Calculated properties

At the r2SCAN meta-GGA level, La2Zr3Zn2 (R3m) shows a volume of 24.8 Å³/atom.

According to DFT (PBEsol), Mo3Al (Immm) has a phonon-limited resistivity at 300 K of 27.2 μΩ cm. Experimentally, Mo3Al (Pm-3n) has a resistivity of 45.9 μΩ cm (293 K).

According to DFT (PBEsol), zincblende MgSe has a static dielectric constant of 7.2.

According to r2SCAN meta-GGA, Ru2Al3 (I4/mmm) (remark: without LO-TO splitting) has a highest zone-center phonon frequency of 417 cm-1.

At the HSE06+D3 level, GaBrI₂ (C2/m, No. 12) (under 3 GPa pressure) (remark: without LO-TO splitting) shows a highest zone-center phonon frequency of 294 cm-1.

At the WC level, Mg₆GeO₈ (Fm-3m, No. 225) shows a mean electron effective mass of 0.36 m_e.

According to PET-OMat-S (machine-learned potential), ordered Sr₀.₅Ca₀.₅Au (Amm2, No. 38) has a lowest optical phonon at the zone centre (negative if imaginary) of 55.32 cm⁻¹.

At the HISS+SOC level, Ba₃Ga₂WO₉ (P-3m1, No. 164) shows a theoretical band gap of 4.57 eV.